Compound, Space group, Case, Method, Remark, Result
Co2Pd, "Cmcm, #63", ferromagnetic order, PBEsol, -, density of electronic states g(E) within roughly 0.2 eV on either side of the Fermi level 0.827 states/eV per atom; spin polarization near EF -65.48 %; maximum atom-resolved spin moment 1.809 μB
Ca2CrReO6, "Fm-3m, #225", -, revTPSS, doubtful, density of electronic states g(E) within roughly 0.2 eV on either side of the Fermi level 0.227 states/eV per atom; spin polarization near EF -99.99 %; maximum atom-resolved spin moment 2.360 μB
Ba2CaOsO6, "Fm-3m, #225", -, PBEsol, -, density of electronic states g(E) within roughly 0.2 eV on either side of the Fermi level 0.508 states/eV per atom; spin polarization near EF 64.90 %; maximum atom-resolved spin moment 1.101 μB
Ge7C, "P-43m, #215", (001) in-plane biaxial strain of -1.5%, PBEsol, -, density of electronic states g(E) within roughly 0.2 eV on either side of the Fermi level 0.097 states/eV per atom; strain energy 4.266 meV/atom; mean in-plane stress (negative in compression) -2.292 GPa